Calculated properties

When gaseous AsMe2(tBu)⁺ (doublet, cation of: (tert-butyl)dimethylarsine) is calculated with ωB97X-D3(BJ), the shortest central atom–ligand distance d(As–C) is 1.914 Å, the longest centre–ligand distance r$_{max}$(As–C) is 1.960 Å, the minimum bond angle θ(C–As–C) is 109 ° and the largest C–As–C bond angle is 113 °.